Task: estimate the r2SCAN+U result for Bi2FeNaO6 [P21, No. 4].
Answer: E_form -1.42 eV/atom

Q: What does optB86b-vdW give for Pd2Se3 [Pmmn, No. 59]?
A: The E_form is -0.25 eV/atom.

Q: What does r²SCAN give for C5Hf6 [C2/m, No. 12]?
A: The E_form is -1.04 eV/atom.

Task: estimate the r²SCAN result for N5ScTi4 [C2/m, No. 12].
Answer: E_form -1.99 eV/atom